First-principles data

Task: estimate the harmonic transition-state theory on r2SCAN+rVV10//rev-vdW-DF2 result for the reaction CH3NC(CH3)O* + O* → CH3C(O)NCH2* + OH* on Ir(111) (remark: the same calculation in rev-vdW-DF2 missed its lab check on barriers).
Answer: log10 k$_{fwd}$ (s⁻¹ per site, unit coverages) at 200 °C -3.1, log10 k$_{fwd}$ (s⁻¹ per site, unit coverages) at 300 °C -0.4, log10 k$_{fwd}$ (s⁻¹ per site, unit coverages) at 400 °C 1.5 and log10(k$_{rev}$/s⁻¹) at 300 °C, per site at unit coverages 1.0

Q: What does harmonic transition-state theory on r2SCAN+rVV10//rev-vdW-DF2 give for the reaction CH3C* → CH3* + C* on Cu(111) (remark: the same calculation in rev-vdW-DF2 missed its lab check on barriers)?
A: The log10(k$_{f}$/s⁻¹) at 200 °C is -11.2, the log10(k$_{f}$/s⁻¹) at 300 °C is -6.9, the log10(k$_{f}$/s⁻¹) at 400 °C is -4.0 and the log10(k$_{rev}$/s⁻¹) at 300 °C, per site at unit coverages is 7.1.

Q: What does harmonic transition-state theory on optB88-vdW//rev-vdW-DF2 give for cleavage of hydrogen from surface-bound CH$_{3}$OH, with CH$_{2}$OH and H both staying adsorbed, on CoSi$_{2}$(111) terminated by silicon (remark: the same calculation in rev-vdW-DF2 missed its lab check on barriers)?
A: The log10(k$_{f}$/s⁻¹) at 200 °C is -2.7, the log10(k$_{f}$/s⁻¹) at 300 °C is -0.2, the log10(k$_{f}$/s⁻¹) at 400 °C is 1.6, the log10(k$_{rev}$/s⁻¹) at 300 °C, per site at unit coverages is 1.0 and the log10 of the reaction probability per gas-surface collision at 300 °C is -11.8.

Q: What does harmonic transition-state theory on r2SCAN+rVV10//rev-vdW-DF2 give for the reaction TiI* → Ti* + I* on Al-terminated γ-TiAl(110) (remark: the same calculation in rev-vdW-DF2 missed its lab check on barriers; the energy of spin polarization is rev-vdW-DF2's; the slab's lower magnetic state isn't used)?
A: The log10(k$_{f}$/s⁻¹) at 200 °C is 1.7, the log10(k$_{f}$/s⁻¹) at 300 °C is 3.5, the log10(k$_{f}$/s⁻¹) at 400 °C is 4.8 and the log10(k$_{rev}$/s⁻¹) at 300 °C, per site at unit coverages is 11.7.

Q: What does harmonic transition-state theory on rev-vdW-DF2 give for the reaction Co(cyclo[CCHCHCHCH])(Cp)* → Co(Cp)* + cyclo[CCHCHCHCH]* on Co/Si-terminated CoSi(100) (remark: this method missed its lab check on barriers)?
A: The log10(k$_{f}$/s⁻¹) at 200 °C is 4.2, the log10(k$_{f}$/s⁻¹) at 300 °C is 5.8, the log10(k$_{f}$/s⁻¹) at 400 °C is 6.9 and the log10(k$_{rev}$/s⁻¹) at 300 °C, per site at unit coverages is 2.9.

Q: What does harmonic transition-state theory on RPBE//rev-vdW-DF2 give for H* transfer to an acac ligand of Rh(acac)2* giving Rh(acac)* + Hacac* on Rh(211) (Hacac: acetylacetone (enol), acac: acetylacetonate) (remark: only an estimate, as no saddle converged)?
A: The log10 k$_{fwd}$ (s⁻¹ per site, unit coverages) at 200 °C is -3.9, the log10 k$_{fwd}$ (s⁻¹ per site, unit coverages) at 300 °C is -1.0, the log10 k$_{fwd}$ (s⁻¹ per site, unit coverages) at 400 °C is 1.0 and the log10(k$_{rev}$/s⁻¹) at 300 °C, per site at unit coverages is -1.9.

Q: What does harmonic transition-state theory on RPBE//rev-vdW-DF2 give for the reaction Ru(C2H5)Cp(CO)2* → RuCp(CO)2* + C2H5* on Ru(0001) precovered with 5.0 O per nm² (in-plane cell area 1.59 nm²) (remark: may be too fast, as any rise to the separated fragments isn't counted; the reactant is unbound in this method, so this means little)?
A: The log10(k$_{f}$/s⁻¹) at 200 °C is 3.5, the log10(k$_{f}$/s⁻¹) at 300 °C is 5.1 and the log10(k$_{f}$/s⁻¹) at 400 °C is 6.3.

Q: What does harmonic transition-state theory on r2SCAN+rVV10//rev-vdW-DF2 give for cleavage of hydrogen from surface-bound CH$_{3}$C(CH$_{3}$)N, with CH$_{3}$C(CH$_{2}$)N and H both staying adsorbed, on Mo$_{3}$Si(110) terminated by silicon (remark: the same calculation in rev-vdW-DF2 missed its lab check on barriers)?
A: The log10(k$_{f}$/s⁻¹) at 200 °C is 2.0, the log10(k$_{f}$/s⁻¹) at 300 °C is 3.7, the log10(k$_{f}$/s⁻¹) at 400 °C is 4.9 and the log10(k$_{rev}$/s⁻¹) at 300 °C, per site at unit coverages is 6.3.

Task: estimate the harmonic transition-state theory on r2SCAN+rVV10//rev-vdW-DF2 result for the reaction CH2N* → CH2* + N* on Si-terminated tetragonal MoSi2(112) (remark: the same calculation in rev-vdW-DF2 missed its lab check on barriers; the surface itself rearranges).
Answer: log10(k$_{f}$/s⁻¹) at 200 °C 4.0, log10(k$_{f}$/s⁻¹) at 300 °C 5.6, log10(k$_{f}$/s⁻¹) at 400 °C 6.7 and log10(k$_{rev}$/s⁻¹) at 300 °C, per site at unit coverages -0.2

Task: estimate the harmonic transition-state theory on rev-vdW-DF2 result for *CO$_{2}$ → *CO + *O over Mo(111) (remark: this method missed its lab check on barriers).
Answer: log10(k$_{f}$/s⁻¹) at 200 °C 7.4, log10(k$_{f}$/s⁻¹) at 300 °C 8.4, log10(k$_{f}$/s⁻¹) at 400 °C 9.1, log10(k$_{rev}$/s⁻¹) at 300 °C, per site at unit coverages 2.6 and log10 of the reaction probability per gas-surface collision at 300 °C 0.0

Task: estimate the harmonic transition-state theory on rev-vdW-DF2 result for the reaction Cu(CH3NC(CH3)NCH2)* → Cu* + CH3NC(CH3)NCH2* on Al-terminated θ-CuAl2(001) (remark: this method missed its lab check on barriers; no saddle, as the path falls straight to the products).
Answer: log10(k$_{f}$/s⁻¹) at 200 °C 10.2, log10(k$_{f}$/s⁻¹) at 300 °C 10.5 and log10(k$_{f}$/s⁻¹) at 400 °C 10.7

Q: What does harmonic transition-state theory on RPBE//rev-vdW-DF2 give for *C$_{2}$H$_{4}$ → *CH$_{2}$CH + *H over Ni(111)?
A: The log10(k$_{f}$/s⁻¹) at 200 °C is 6.9, the log10(k$_{f}$/s⁻¹) at 300 °C is 7.9, the log10(k$_{f}$/s⁻¹) at 400 °C is 8.7, the log10(k$_{rev}$/s⁻¹) at 300 °C, per site at unit coverages is 8.4 and the log10 of the reaction probability per gas-surface collision at 300 °C is -6.6.